First-principles data

When the reaction CH3* + H* → CH4(g) (recombinative desorption) at two neighbouring rebonded atoms at a step's foot (Si-CH3 and Ge-H) on otherwise H-covered Si(001)-(2×1) with SB steps (rebonded) (4.73 nm² cell) is calculated with r2SCAN+rVV10 (remark: this method missed its lab check on barriers; a state with two lone dangling bonds may have a lower, spin-polarized form), the forward reaction barrier, E$_a$,fwd is 2.72 eV and the reverse activation barrier measured from the adsorbed final state is 1.08 eV. When a bilayer of GaSe-type Ga2SSe (Se-Ga-Ga-S from the bottom) on GaSe in AbbA AbbA stacking (sites lettered from the bottom, anions in capitals, strained to a common lattice) is calculated with HSE06-D3(BJ) on r2SCAN+rVV10 geometries (remark: not checked against measurements; sensitive to the layer spacing, which this method didn't relax), the total energy relative to the AbbA BccB-stacked bilayer is 101.69 meV per unit cell. When P on Si's site next to Zr on Si's site in alpha-quartz SiO2 in P3221 (in its lowest form at each charge) is calculated with HSE (remark: not checked against measurements), the variation in defect formation energy with Fermi level at the top of the valence band, charge state +1, isotropic volume change of -1.5% is 42 meV, the variation in defect formation energy with Fermi level at the top of the valence band, charge state +1, isotropic volume change of +1.5% is -35 meV, the strain-induced shift in formation energy under -2% in-plane biaxial strain on (001), q = +1, E$_F$ = E$_{VBM}$ is 96 meV, the strain-induced shift in formation energy under +2% in-plane biaxial strain on (001), q = +1, E$_F$ = E$_{VBM}$ is -66 meV, the formation energy at -1% strain under [100] uniaxial stress relative to the unstrained crystal, charge state +1, energetically most favourable orientation, Fermi level at the valence band maximum is -44 meV and the formation energy at +1% strain under [100] uniaxial stress relative to the unstrained crystal, charge state +1, energetically most favourable orientation, Fermi level at the valence band maximum is -47 meV. When an O atom (of a hydroxyl; neighbours Zn at 2.18 Å (which has 5 O), In at 2.24 Å (5 O), In at 2.25 Å (5 O); H at 0.986 Å; 0.99 Å from the defect) at interstitial H (charge +1; as a hydroxyl; nearest metals Zn at 2.3 Å, Zn at 2.3 Å, Zn at 2.6 Å, In at 2.6 Å and In at 2.8 Å) in indium zinc oxide (amorphous, 1 In per 1 Zn) (1 eV broadening, energy scale calibrated to ZnO's measured peak) is calculated with r2SCAN with a full core hole (remark: such values missed their lab check; a learned potential made the glass), the leading-edge position of the O K-edge XAS at σ$_{abs}$ = 0.25 Mb is 532.88 eV, the O K-edge XAS centroid (528–548 eV) is 539.39 eV and the photon energy hν of the single maximum in the O K-edge photoabsorption cross-section is 538.6 eV. When polar orthorhombic (Pca21) ZrO2 with Ga on 6.25% of the cation sites and compensating vacancies on 1.56% of the O sites ((111) film at -1% biaxial strain, one quasi-random Zr30Ga2O63 cell, uniform polarization reversal with oxygen crossing the cation planes, through Pbcm) is calculated with HSE06 on r2SCAN+rVV10 geometries (remark: not checked against measurements; the polar phase is strongly distorted), the ΔE$_{sw}$ (switching barrier) is 151.1 meV per formula unit. We ran CCSD(T)//ωB97X-D3(BJ) on the gas-phase dissociation HfCl2(OiPr) → HfCl2 + OiPr (remark: not checked against measurements; spin-contaminated) and found that its bond dissociation energy at 0 K is 5.39 eV. We ran harmonic transition-state theory on rev-vdW-DF2 on the reaction Ni(CH3CH(CH3)NCHCHNC(CH3)CH3)(iPr-dad)* → Ni(iPr-dad)* + CH3CH(CH3)NCHCHNC(CH3)CH3* on Ni/Si-terminated NiSi(010) (axes b < a < c) (iPr-dad: 1,4-diisopropyl-1,4-diazabutadiene) (remark: this method missed its lab check on barriers; the surface itself rearranges) and found that its log10 of the reverse rate constant in s⁻¹ at 300 °C, per site at unit coverages is -7.2. We ran ωB97M-V//ωB97X-D3(BJ) on gaseous MnEt(CO)5 (name: pentacarbonyl(ethyl)manganese) (remark: not checked against measurements; the double hybrid and the other functionals disagree) and found that its ionization energy without geometry relaxation is 8.39 eV and its AIE is 7.82 eV. When V_Si near the interface of coherently strained Si on Si$_{0.75}$Ge$_{0.25}$(001) (2.1 Å into the Si0.75Ge0.25 from interface 1, at a site bonded to 4 Si) is calculated with HSE (remark: one site in one model; one charge is only metastable; a nearby site is lower; a lower state of another sort isn't counted; this method missed its lab check), the ε$_{vert}$(+2→+1) − E$_{VBM}$(Si$_{0.75}$Ge$_{0.25}$) is 0.00 eV, the lattice relaxation energy following the vertical +2 → +1 transition is 0.12 eV and the ΔQ (+2/+1) is 4.3 amu^½ Å. We ran r2SCAN molecular dynamics on the Te recoil in antimony(III) telluride (Sb$_2$Te$_3$) (tetradymite structure, bonded to 3 Sb, 140-atom cell at 0 K, at r2SCAN+rVV10's lattice, kicked about 3° off the line of one of its bonds, away from that neighbour, 86° from pointing at a bonded neighbour, 122° from the c axis, on a line that passes 1.2 Å from the Te atom 3.7 Å ahead, one trajectory after a recoil of 11.9 eV) and found that its displacement of the primary knock-on atom from its lattice site at 78.66 fs is 2.54 Å, its displacement of the primary knock-on atom from its lattice site at 121.04 fs is 3.04 Å, its displacement of the primary knock-on atom from its lattice site at 180.47 fs is 3.51 Å, its displacement of the primary knock-on atom from its lattice site at 262.97 fs is 3.98 Å, its displacement of the primary knock-on atom from its lattice site at 397.97 fs is 3.89 Å and its displacement of the primary knock-on atom from its lattice site at 592.97 fs is 3.36 Å. When MoF$_5$* ⟶ MoF$_4$* + F* on a 14.8 nm⁻² F-precovered, Si-terminated Mo$_3$Si(110) surface (1.35 nm² cell) is calculated with harmonic transition-state theory on RPBE//rev-vdW-DF2 (remark: the surface itself rearranges; an adsorbed state may be short-lived; the layer has a lower arrangement that the search missed; the layer rearranges into a higher form than its reference, and a lower one may exist; may include a further rebuilding of the surface; only an estimate, as no saddle converged; may be too fast, as any rise to the separated fragments isn't counted; the reactant is unbound in this method, so this means little), the log10 k$_{fwd}$ (s⁻¹) at 200 °C is -15.0, the log10 k$_{fwd}$ (s⁻¹) at 300 °C is -10.3 and the log10 k$_{fwd}$ (s⁻¹) at 400 °C is -7.0. We ran r²SCAN on cubic barium fluoride (BaF$_2$) in Fm$\bar{3}$m, no. 225 (fluorite-type structure, in tension along [100], other stresses relaxed) (remark: past the first instability in r2SCAN) and found that its lateral strain in the [010] direction at 32.5% elongation is -6.0 %, its lateral strain in the [010] direction at 35% elongation is -5.9 %, its lateral strain in the [010] direction at 37.5% elongation is -5.6 %, its lateral strain in the [010] direction at 40% elongation is -5.2 %, its lateral strain in the [010] direction at 42.5% elongation is -4.8 % and its lateral strain in the [010] direction at 45% elongation is -4.3 %.